With r2SCAN+U, we obtain for MnK3BrF6 in P4/mbm, No. 127 an energy above the convex hull of 49 meV atom⁻¹ and a theoretical density of 2.96 g cm⁻³.
Calculations on Np2UNa2S6 in C2/m, No. 12 with r2SCAN+rVV10 yield an electron DOS effective mass of 2.1 m0, a Nc at room temperature of 7.9e+19 cm^-3, a ΔE to next CB (same spin) of 0.43 eV, an energy distance to the bottom of the conduction band of opposite spin of 1.06 eV, a mh* of 1.4 m0 and an effective hole mass for density of states calculations of 1.3 m0.